DFT results

Hf2NbS3Te3 (P3m1), (0001) plane strained biaxially by -1%; HSE06+D3(BJ); calculated energy band gap: 0.00 eV
AlAs2In3N2 (Pm), in the unit cell of Ga3AlN2As2; HSE; calculated energy band gap: 0.00 eV